According to PBEsol, trigonal Na2CuCl3 (No. 164) has a cell volume per atom of 19.5 Å³ per atom.